DFT results

Compound, System, Theory, Remark, Result
"initially bare monoclinic WO3(001), after replacing 1.8 O per nm² by 2 Br each", 1.08 nm² cell, r2SCAN+rVV10, from a provisional projection, "avg. ICOHP (W–O back bonds, intact), before modification, surface W binding 1 added Br -6.62 eV; mean ICOHP per intact W–O back bond in the modified surface, surface W carrying 1 added Br -6.81 eV"
"hexagonal La2O3 (0001), bare before modification, with 3.3 O/nm² substituted by 2 Br each", cell area 1.20 nm², r2SCAN+rVV10, "a rebuilt layer, which a real surface needn't reach; from a provisional projection", "avg. ICOHP (La–O back bonds, intact), before modification, surface La binding 3 added Br -2.80 eV; mean ICOHP per intact La–O back bond in the modified surface, surface La carrying 3 added Br -4.32 eV"
"initially bare rutile TiO2(110), after adsorbing 7.8 HBr per nm²", 1.15 nm² cell, r2SCAN+rVV10, "a rebuilt layer, which a real surface needn't reach; from a provisional projection; sensitive to the slab's thickness", "avg. ICOHP (Ti–O back bonds, intact), before modification, surface Ti binding 1 added Br -4.24 eV; mean ICOHP per intact Ti–O back bond in the modified surface, surface Ti carrying 1 added Br -4.22 eV"
initially bare MgO(100) after substitution of 11.4 O/nm² by S, cell area 1.41 nm², r2SCAN+rVV10, "a rebuilt layer, which a real surface needn't reach; from a provisional projection; the slab may be too thin", "avg. ICOHP (Mg–O back bonds, intact), before modification, surface Mg binding 1 added S -1.41 eV; mean ICOHP per intact Mg–O back bond in the modified surface, surface Mg carrying 1 added S -1.41 eV"
"SrTiO3(001) (tetragonal, TiO2-terminated), bare before adsorption of 14.9 HCl per nm²", cell area 1.21 nm², r2SCAN+rVV10, "a rebuilt layer, which a real surface needn't reach; from a provisional projection", "avg. ICOHP (Sr–O back bonds, intact), before modification, surface Sr binding 3 added Cl -0.54 eV; mean ICOHP per intact Sr–O back bond in the modified surface, surface Sr carrying 3 added Cl -0.69 eV"
"α-quartz SiO2(10-10) with 7.6 vicinal silanols per nm², after replacing 7.6 OH per nm² by Cl", cell area 1.31 nm², r2SCAN+rVV10, from a provisional projection, "avg. ICOHP (Si–O back bonds, intact), before modification, surface Si binding 1 added Cl -9.04 eV; mean ICOHP per intact Si–O back bond in the modified surface, surface Si carrying 1 added Cl -8.82 eV"
initially clean α-MoO3(010) surface after adsorption of 5.4 HBr molecules per nm², cell area 1.29 nm², r2SCAN+rVV10, "a rebuilt layer, which a real surface needn't reach; from a provisional projection; the slab may be too thin", "avg. ICOHP (Mo–O back bonds, intact), before modification, surface Mo binding 1 added Br -5.62 eV; mean ICOHP per intact Mo–O back bond in the modified surface, surface Mo carrying 1 added Br -6.42 eV"
originally bare rutile-type GeO2(110) slab with 1.9 O nm⁻² removed and 2 F added in place of each, cell area 1.07 nm², r2SCAN+rVV10, from a provisional projection; sensitive to the slab's thickness, "avg. ICOHP (Ge–O back bonds, intact), before modification, surface Ge binding 1 added F -5.55 eV; mean ICOHP per intact Ge–O back bond in the modified surface, surface Ge carrying 1 added F -5.72 eV"